First-principles data

Q: What does r2SCAN+rVV10 give for RuO4 adsorbed on bare Pd(111) (coverage 0.95 per nm², intact)?
A: The shortest bond from adsorbate O to surface Pd is 2.03 Å and the largest change in Ru-O bond length on adsorption is 0.091 Å.